* silicon, single vacancy neighboring Li in an interstitial position, charge +1, spin 1, about C3v symmetry, nucleus: Si with 3 Si at 2.35 to 2.36 Å, 3.93 Å from the atom with the most spin: r2SCAN on HSE06 geometries (remark: rough, as it's sensitive to the k-mesh; the isotropic part lacks core polarization) ²⁹Si isotropic hyperfine coupling constant 5.29 MHz, A_dip(²⁹Si) (A∥ = A_iso + 2A_dip) 6.40 MHz
* 4H-silicon carbide (P6_3mc), substitutional F impurity at the C site neighboring a substitutional vanadium impurity at the Si site, 4H polytype, charge +2, spin 1, on the hexagonal site of C and the quasi-cubic site of Si, about C1 symmetry, nucleus: Si with 4 C at 1.87 to 1.90 Å, 3.14 Å from the atom with the most spin, mean of 2 alike: HSE (remark: the isotropic part lacks core polarization) ²⁹Si isotropic hyperfine coupling constant -15.5 MHz, A_dip(²⁹Si) (A∥ = A_iso + 2A_dip) -1.23 MHz